{"compound": "CoCrCl6", "system": "sheet", "method": "DFT (PBE)", "net spin moment [μ_B/atom]": 0.38}
{"compound": "infinite-layer CaFeO2", "space_group": "P4/mmm", "method": "revPBE", "net spin moment [μ_B/atom]": 0.77}
{"compound": "Sr2MnP2O8", "space_group": "C2/m", "method": "DFT (r2SCAN)", "net spin moment [μ_B/atom]": 0.00}
{"compound": "SrGeCrNbO6", "space_group": "F-43m", "method": "DFT (PBE)", "net spin moment [μ_B/atom]": 0.30}
{"compound": "L12 Ni3Mn", "space_group": "Pm-3m", "method": "DFT (PBEsol)", "net spin moment [μ_B/atom]": 1.17, "measured": "saturation moment per atom = 1.02 μB (Cu3Au type (L1_2))"}
{"compound": "MnCoPt2", "space_group": "Pmmm", "method": "DFT (r2SCAN)", "net spin moment [μ_B/atom]": 0.00}
{"compound": "V3MoO6", "space_group": "R3", "system": "on the lattice of Nb3MoO6", "method": "DFT (LDA)", "remark": "doubtful", "net spin moment [μ_B/atom]": 0.31}
{"compound": "ZrCr3N4", "space_group": "Cmmm", "method": "DFT (PBE)", "net spin moment [μ_B/atom]": 1.03}
{"compound": "Na2IrO3", "space_group": "C2/m", "system": "+2.25% uniaxial strain along [100], other dimensions held", "method": "DFT (PBE)", "net spin moment [μ_B/atom]": 0.17}
{"compound": "TaVSe2S2", "system": "sheet, on the lattice of TaSnSe2S2", "method": "DFT (PBEsol)", "net spin moment [μ_B/atom]": 0.33}
{"compound": "FeCoB2", "space_group": "Pmn2_1", "system": "+1.2% [001]/[100] shear strain", "method": "DFT (PBE)", "net spin moment [μ_B/atom]": 0.28}
{"compound": "CuSnF6", "space_group": "R-3", "method": "WC", "remark": "doubtful: a missing or small moment may come from starting with too little spin, or none", "net spin moment [μ_B/atom]": 0.00}
{"compound": "MnAlPb", "space_group": "P4/nmm", "method": "SCAN", "net spin moment [μ_B/atom]": 0.98}
{"compound": "Pb2NiWO6", "space_group": "Fm-3m", "system": "ε_[001] = +2%, uniaxial", "method": "DFT (r2SCAN)", "net spin moment [μ_B/atom]": 0.20}
{"compound": "rutile VO2", "system": "ε_[001] = +1%, uniaxial", "method": "r2SCAN+rVV10", "net spin moment [μ_B/atom]": 0.33}
{"compound": "BaTi2HfO6", "space_group": "P4/mmm", "method": "DFT (PBE)", "net spin moment [μ_B/atom]": 0.01}
{"compound": "LaCrO3", "space_group": "Pnma", "system": "spins alternating (110) planes", "method": "DFT (PBE)", "net spin moment [μ_B/atom]": 0.00}
{"compound": "Rb2Cu2Cl3Br3", "space_group": "Cm", "system": "cell parameters taken from Cs2Cu2Cl3Br3", "method": "DFT (PBE)", "net spin moment [μ_B/atom]": 0.19}
{"compound": "Ba2Cr2Ir4Ge3", "space_group": "Cmcm", "method": "DFT (PBE)", "net spin moment [μ_B/atom]": 0.46}
{"compound": "SrVBi2", "space_group": "I4/mmm", "method": "DFT (r2SCAN)", "net spin moment [μ_B/atom]": 0.75}
{"compound": "FeCoO4", "system": "sheet", "method": "DFT (PBE)", "net spin moment [μ_B/atom]": 0.50}
{"compound": "CaFe2Se4", "space_group": "Fd-3m", "method": "DFT (PBE)", "remark": "not the ground state", "net spin moment [μ_B/atom]": 0.29}
{"compound": "LuCr6Ge6", "space_group": "P6/mmm", "method": "DFT (PBE)", "net spin moment [μ_B/atom]": 0.00}
{"compound": "Fe4Co3Pd", "space_group": "Cmmm", "method": "DFT (PBEsol)", "net spin moment [μ_B/atom]": 2.13}